Calculated properties

W [Im-3m, cubic], unsupported Ø 1.19 nm nanowire with [111] axial orientation, made, 19 atoms per unit cell by PBEsol on rescaled r²SCAN geometries (remark: not checked against measurements) -> excess energy over the bulk crystal (0 K) 1.275 eV/atom, excess energy per nominal surface area (0 K) 3.83 J/m²
NiSi [Pnma], free-standing 0.47 nm diameter [001] nanowire, 8 atoms per repeat, as Ni4Si4 by PBEsol on rescaled r²SCAN geometries (remark: not checked against measurements) -> excess energy over the bulk crystal (0 K) 1.459 eV/atom, excess energy per nominal surface area (0 K) 2.30 J/m²
Cu [Fm-3m, cubic], unsupported Ø 0.57 nm nanowire with [111] axial orientation, made, 14 atoms per unit cell by RPBE on rescaled r²SCAN geometries (remark: not checked against measurements) -> excess energy over the bulk crystal (0 K) 0.758 eV/atom, excess energy per nominal surface area (0 K) 1.44 J/m²
Ta [Im-3m, cubic], unsupported Ø 0.63 nm nanowire with [110] axial orientation, made, 8 atoms per unit cell by RPBE on rescaled r²SCAN geometries (remark: not checked against measurements) -> excess energy over the bulk crystal (0 K) 1.827 eV/atom, excess energy per nominal surface area (0 K) 2.49 J/m²
CuAl2 [I4/mcm, tetragonal], freestanding (100) thin film (t = 1.7 nm), 17 atomic layers, symmetric Al termination, as-cut d12 = 1.09 Å to the subsurface Al layer by DFT-r2SCAN (remark: not checked against measurements) -> excess energy over the bulk crystal (0 K, surplus atoms referred to Al metal) 0.135 eV/atom, excess energy per nominal surface area (0 K, surplus atoms referred to Al metal) 1.28 J/m²
ZrN [Fm-3m], free-standing 0.44 nm diameter [111] nanowire, 10 atoms per repeat, as Zr5N5 by PBEsol on rescaled r²SCAN geometries (remark: not checked against measurements) -> excess energy over the bulk crystal (0 K) 1.982 eV/atom, excess energy per nominal surface area (0 K) 2.94 J/m²
PtAl [P213, cubic], unsupported Ø 1.18 nm nanowire with [111] axial orientation, made, Al32Pt32 per period, 64 atoms in total by DFT-r2SCAN (remark: not checked against measurements) -> excess energy over the bulk crystal (0 K) 0.639 eV/atom, excess energy per nominal surface area (0 K) 2.09 J/m²
RuAl [Pm-3m, cubic], unsupported Ø 1.52 nm nanowire with [110] axial orientation, made, Al29Ru29 per period, 58 atoms in total by DFT-r2SCAN (remark: not checked against measurements; magnetic here, unlike the bulk, perhaps spuriously) -> excess energy over the bulk crystal (0 K) 0.599 eV/atom, excess energy per nominal surface area (0 K) 2.75 J/m²
Ir [Fm-3m, cubic], freestanding (110) thin film (t = 0.95 nm), 7-atomic-layer-thick film by DFT-r2SCAN (remark: not checked against measurements) -> excess energy over the bulk crystal (0 K) 0.587 eV/atom, excess energy per nominal surface area (0 K) 3.14 J/m²
Pd2Si [P-62m, hexagonal], unsupported Ø 0.56 nm nanowire with [0001] axial orientation, made, Pd4Si2 per period, 6 atoms in total by RPBE on rescaled r²SCAN geometries (remark: not checked against measurements; partly reconstructed from the ideal cut) -> excess energy over the bulk crystal (0 K) 0.821 eV/atom, excess energy per nominal surface area (0 K) 1.26 J/m²
IrSi [Pnma, orthorhombic], unsupported Ø 0.44 nm nanowire with [100] axial orientation, made, Ir3Si3 per period, 6 atoms in total by DFT-r2SCAN (remark: not checked against measurements; partly reconstructed from the ideal cut; magnetic here, unlike the bulk, perhaps spuriously) -> excess energy over the bulk crystal (0 K) 1.872 eV/atom, excess energy per nominal surface area (0 K) 2.34 J/m²
NbAs [I41md, tetragonal], freestanding (001) thin film (t = 1.18 nm), thickness: 8 atomic layers, surfaces: nonequivalent, top termination: Nb by DFT-r2SCAN (remark: not checked against measurements; magnetic here, unlike the bulk, perhaps spuriously) -> excess energy over the bulk crystal (0 K) 0.369 eV/atom, excess energy per nominal surface area (0 K) 1.96 J/m²
Ag [Fm-3m, cubic], unsupported Ø 1.32 nm nanowire with [110] axial orientation, made, 23 atoms per unit cell by RPBE on rescaled r²SCAN geometries (remark: not checked against measurements) -> excess energy over the bulk crystal (0 K) 0.214 eV/atom, excess energy per nominal surface area (0 K) 0.62 J/m²
Ru [P63/mmc, hexagonal], freestanding (0001) thin film (t = 2.99 nm), 14-atomic-layer-thick film by PBEsol on rescaled r²SCAN geometries (remark: not checked against measurements) -> excess energy over the bulk crystal (0 K) 0.170 eV/atom, excess energy per nominal surface area (0 K) 3.04 J/m²
Au [Fm-3m, cubic], freestanding (100) thin film (t = 1.24 nm), 6-atomic-layer-thick film by DFT-r2SCAN (remark: not checked against measurements) -> excess energy over the bulk crystal (0 K) 0.185 eV/atom, excess energy per nominal surface area (0 K) 1.04 J/m²
MoSi2 [I4/mmm, tetragonal], freestanding (110) thin film (t = 0.45 nm), 2-atomic-layer-thick film by PBEsol on rescaled r²SCAN geometries (remark: not checked against measurements) -> excess energy over the bulk crystal (0 K) 0.879 eV/atom, excess energy per nominal surface area (0 K) 2.40 J/m²